With PET-MAD-S 1.6 (machine-learned potential), we obtain for NbMoWReS8 [Pmm2] (remark: doubtful: it includes the strain energy of another functional's geometry) a ΔE_mix vs. Pmm2 NbW2ReS8 and Pmm2 NbMo2ReS8 of -0.879 meV atom⁻¹.